Fe3Zn in Cmmm / r2SCAN meta-GGA / reflectivity at 450 nm: 52 % / reflectivity at 550 nm: 59 % / reflectivity at 633 nm: 61 % / reflectivity at 650 nm: 61 %
GeRh4Sc2Si in Amm2 / r2SCAN meta-GGA / reflectivity at 450 nm: 42 % / reflectivity at 550 nm: 47 % / reflectivity at 633 nm: 51 % / reflectivity at 650 nm: 50 %
AuHf2NSc in P4/mmm / r2SCAN meta-GGA / reflectivity at 450 nm: 54 % / reflectivity at 550 nm: 51 % / reflectivity at 633 nm: 46 % / reflectivity at 650 nm: 45 %
CaPd3Pt2 in P6/mmm / r2SCAN meta-GGA / reflectivity at 450 nm: 60 % / reflectivity at 550 nm: 64 % / reflectivity at 633 nm: 66 % / reflectivity at 650 nm: 66 %
Ag2CuS4Sb in I-42m / r2SCAN meta-GGA / reflectivity at 450 nm: 26 % / reflectivity at 550 nm: 20 % / reflectivity at 633 nm: 18 % / reflectivity at 650 nm: 18 %
Ca2Zn17 in R-3m / r2SCAN meta-GGA / reflectivity at 450 nm: 71 % / reflectivity at 550 nm: 69 % / reflectivity at 633 nm: 65 % / reflectivity at 650 nm: 65 %
CoIr2Pd in R-3m / r2SCAN meta-GGA / reflectivity at 450 nm: 69 % / reflectivity at 550 nm: 74 % / reflectivity at 633 nm: 78 % / reflectivity at 650 nm: 78 %
N2SbSnZr4 in P-6m2 / r2SCAN meta-GGA / reflectivity at 450 nm: 54 % / reflectivity at 550 nm: 56 % / reflectivity at 633 nm: 53 % / reflectivity at 650 nm: 53 %
Al2Ga7Y3 in Cmmm / r2SCAN meta-GGA / reflectivity at 450 nm: 62 % / reflectivity at 550 nm: 61 % / reflectivity at 633 nm: 61 % / reflectivity at 650 nm: 61 %
SrPdSb2 in Cmcm / r2SCAN+rVV10 / reflectivity at 450 nm: 37 % / reflectivity at 550 nm: 46 % / reflectivity at 633 nm: 52 % / reflectivity at 650 nm: 52 %
Ag3Br2Cl2 in P-1 / r2SCAN+rVV10 / reflectivity at 450 nm: 8 % / reflectivity at 550 nm: 4 % / reflectivity at 633 nm: 34 % / reflectivity at 650 nm: 41 %
MgPt7Ge2 in I4/mmm / r2SCAN meta-GGA / reflectivity at 450 nm: 60 % / reflectivity at 550 nm: 62 % / reflectivity at 633 nm: 62 % / reflectivity at 650 nm: 62 %
Ta6RhAu in Pm-3 / r2SCAN meta-GGA / reflectivity at 450 nm: 67 % / reflectivity at 550 nm: 63 % / reflectivity at 633 nm: 63 % / reflectivity at 650 nm: 63 %
Hf3Zr in P6_3/mmc / r2SCAN meta-GGA / reflectivity at 450 nm: 58 % / reflectivity at 550 nm: 60 % / reflectivity at 633 nm: 55 % / reflectivity at 650 nm: 55 %
Al4Ca2IrPt in Amm2 / r2SCAN meta-GGA / reflectivity at 450 nm: 43 % / reflectivity at 550 nm: 48 % / reflectivity at 633 nm: 63 % / reflectivity at 650 nm: 64 %
Mg2Sc2Zn in I4/mmm / r2SCAN meta-GGA / reflectivity at 450 nm: 54 % / reflectivity at 550 nm: 62 % / reflectivity at 633 nm: 65 % / reflectivity at 650 nm: 65 %
As3Sc4Te in Cmmm / r2SCAN meta-GGA / reflectivity at 450 nm: 39 % / reflectivity at 550 nm: 37 % / reflectivity at 633 nm: 36 % / reflectivity at 650 nm: 36 %
O2ScY in R-3m / r2SCAN meta-GGA / reflectivity at 450 nm: 33 % / reflectivity at 550 nm: 52 % / reflectivity at 633 nm: 48 % / reflectivity at 650 nm: 46 %
Hf2Rh3Zr in P-3m1 / r2SCAN meta-GGA / reflectivity at 450 nm: 37 % / reflectivity at 550 nm: 48 % / reflectivity at 633 nm: 57 % / reflectivity at 650 nm: 58 %
Ag2BiPd in F-43m / r2SCAN meta-GGA / reflectivity at 450 nm: 54 % / reflectivity at 550 nm: 57 % / reflectivity at 633 nm: 60 % / reflectivity at 650 nm: 60 %
AlBa2Sn3 in Cm / r2SCAN meta-GGA / reflectivity at 450 nm: 47 % / reflectivity at 550 nm: 44 % / reflectivity at 633 nm: 44 % / reflectivity at 650 nm: 45 %
Ge4PdRh3Sr2 in P-4m2 / r2SCAN meta-GGA / reflectivity at 450 nm: 44 % / reflectivity at 550 nm: 52 % / reflectivity at 633 nm: 63 % / reflectivity at 650 nm: 66 %
Al4CuSc in Cmcm / r2SCAN meta-GGA / reflectivity at 450 nm: 65 % / reflectivity at 550 nm: 63 % / reflectivity at 633 nm: 61 % / reflectivity at 650 nm: 61 %
Au3SnSr2 in Pmm2 / r2SCAN meta-GGA / reflectivity at 450 nm: 46 % / reflectivity at 550 nm: 43 % / reflectivity at 633 nm: 50 % / reflectivity at 650 nm: 51 %